First-principles data

orthorhombic In₂Pd₈As [Immm] by DFT (r2SCAN) → nearest neighbours (Pd–As) 2.39 Å, nearest neighbours (Pd–In) 2.74 Å, nearest neighbours (Pd–Pd) 2.78 Å